DFT results

1. Ca3Au2 in P-3m1, No. 164: DFT (LDA) DOS near E_F (about ±0.2 eV) 0.771 states/eV per atom
2. Fe6Co4MnNi in C2/m, No. 12: DFT (PBEsol) formation energy 0.04 eV atom⁻¹
3. In3Ga3S3Te2Se in P31m, No. 157: DFT (LDA) formation energy -0.44 eV atom⁻¹
4. Ra2YMoO6 in Fm-3m, No. 225, +1.5% biaxial strain in the (001) plane: DFT (PBEsol) atomic volume 15.2 Å³ per atom
5. YSc3S8 in P1, No. 1: DFT (PBEsol) atomic volume 19.8 Å³ per atom
6. Ba3P2O2Se6 in P-3m1, +0.75% biaxial strain in the (0001) plane: DFT (PBEsol) lowest zone-center optical phonon frequency (negative if imaginary) -38.92 cm-1
7. La2YLuO6 in P-6m2, No. 187: r2SCAN+D3(BJ) atomic volume 20.2 Å³ per atom
8. BeMg3Te3S in Cm, No. 8: DFT (PBEsol) atomic volume 27.5 Å³ per atom
9. Hf2RuRh in Fm-3m, No. 225: SCAN atomic volume 16.6 Å³ per atom
10. Be2Au in Fd-3m, No. 227, on the lattice of Be2Cu: DFT (r2SCAN) ⟨d_NN⟩ 2.229 Å, mean distance between the gold site and the 16 closest atoms 2.499 Å
11. BaIn2 in Imma, No. 74: DFT (PBEsol) (remark: without LO-TO splitting) highest optical phonon frequency at Γ 141 cm-1
12. Rb4K4Se3S in Pm, No. 6: optB88-vdW (remark: doubtful: it includes the strain energy of another functional's geometry) mixing enthalpy with respect to Pnma RbKS and Pnma RbKSe 2.066 meV per atom